DFT results

hybrid DFT (HSE06) predicts that a neutral Ni-on-Al antisite (site 3 of 3) in Sc2NiAl8 (space group P4/mmm) (44-atom cell) has a density of states within about 0.4 eV of the Fermi energy of 0.254 states/eV per atom.